{"formula": "bare Cu(111) slab", "case": "(cyclopentadienyl)tris(dimethylamido)hafnium adsorbed on a full inhibitor layer of thiophene (bound by thiophene → C4H3S* + ½ H2; 4.7 per nm²), less one molecule per cell,, 1.48 nm² supercell, gas pressure 10 Pa", "xc": "transition-state theory on r2SCAN+rVV10", "remark": "not checked against measurements; the inhibitors move aside, over an unknown barrier; with estimated vibrations", "log10 of the equilibrium fractional coverage by the intact molecule, ignoring reactions (250 °C)": -8.0}
{"formula": "bare Ru(0001)", "case": "bis(hexafluoroacetylacetonato)copper adsorbed on a full inhibitor layer of (dimethylamino)trimethylsilane (bound by SiMe3(NMe2) → SiC5H14N* + ½ H2; 1.9 per nm²), less one molecule per cell,, 1.57 nm² cell, gas at 10 Pa", "xc": "transition-state theory on rev-vdW-DF2//r2SCAN+rVV10", "remark": "not checked against measurements; with estimated vibrations", "log10 of the equilibrium fractional coverage by the intact molecule, ignoring reactions (250 °C)": 0.0}